formula  symmetry  case  theory  remark  result
Sb2SeTe2  -  neutral Te-on-Sb antisite (next to 2 Se and 4 Te) in a sheet, 20-atom cell  LAK  doubtful: the moment doesn't fit the electron count, so bands are partly filled on this k-mesh  total spin moment m_s of the cell 0.555 μ_B; largest atomic spin magnetic moment 0.139 μ_B
scheelite-type zirconium silicate  -  In on the Si site (In_Si), substitution level 1/10  r2SCAN+D3(BJ)  -  total spin moment m_s of the cell 1 μ_B; largest atomic spin magnetic moment 0.081 μ_B
Cs2VF4  I4/mmm  S substituting for F (next to 1 V), 1 in 20  r2SCAN  not the ground state  total spin moment m_s of the cell 14 μ_B
GdVO4  I41/amd  Sr substituting for Gd, 1 in 6  PBEsol  -  total spin moment m_s of the cell 34 μ_B; largest atomic spin magnetic moment 6.873 μ_B
KFeMo2O8  P-3  neutral Fe-on-Mo antisite, 36-atom cell  r2SCAN  -  total spin moment m_s of the cell 17 μ_B; largest atomic spin magnetic moment 4.019 μ_B
CrNa2O4Sc  P2/m  neutral O monovacancy (V_O) (3-fold site), 32-atom host supercell  PBEsol  -  total spin moment m_s of the cell 12 μ_B; largest atomic spin magnetic moment 2.542 μ_B
chalcopyrite cadmium silicon phosphide  -  Na on the Cd site (Na_Cd), substitution level 1/8  PBEsol  -  total spin moment m_s of the cell 0.926 μ_B; largest atomic spin magnetic moment 0.093 μ_B
Sc3In3Ga2N8  Cm  neutral In vacancy (site 2 of 3), 48-atom cell  r2SCAN+rVV10  doubtful: the moment doesn't fit the electron count, so bands are partly filled on this k-mesh  total spin moment m_s of the cell 2.384 μ_B; largest atomic spin magnetic moment 0.469 μ_B
F5GaTi  C2/c  neutral Ga monovacancy (V_Ga), 28-atom host supercell  PBEsol  -  total spin moment m_s of the cell 1 μ_B; largest atomic spin magnetic moment 0.214 μ_B
CsBC4N4  C2/c  neutral B vacancy, 40-atom cell  r2SCAN  -  total spin moment m_s of the cell 1 μ_B; largest atomic spin magnetic moment 0.094 μ_B
cesium hydride  P-6m2  Ba on the Cs site (Ba_Cs), substitution level 1/18  PBEsol  doubtful: the moment doesn't fit the electron count, so bands are partly filled on this k-mesh  total spin moment m_s of the cell 0.501 μ_B; largest atomic spin magnetic moment 0.016 μ_B
Mg2S7SeZn6  Cm  neutral Mg monovacancy (V_Mg) (site 2 of 2), 32-atom host supercell  r2SCAN  doubtful: the moment doesn't fit the electron count, so bands are partly filled on this k-mesh  total spin moment m_s of the cell 1.853 μ_B; largest atomic spin magnetic moment 0.388 μ_B
CuF6Fr2  Fm-3m  Zn on the Cu site (Zn_Cu), substitution level 1/4  HSE06  -  total spin moment m_s of the cell 1 μ_B; largest atomic spin magnetic moment 0.518 μ_B
CdMgO4Zn2  Pm  N on the O site (N_O) (next to 2 Cd, 1 Mg and 1 Zn), x_N = 6.25%  PBEsol  -  total spin moment m_s of the cell 0.999 μ_B; largest atomic spin magnetic moment 0.418 μ_B
chalcopyrite CuGaS2  I-42d  Pt substituting for Ga, 1 in 8  mBEEF  doubtful: the moment doesn't fit the electron count, so bands are partly filled on this k-mesh  total spin moment m_s of the cell 1.593 μ_B; largest atomic spin magnetic moment 0.521 μ_B
AlInSe6Zn3  R3  Cl on the Se site (Cl_Se) (next to 1 In and 3 Zn), substitution level 1/18  r2SCAN  -  total spin moment m_s of the cell 1 μ_B; largest atomic spin magnetic moment 0.254 μ_B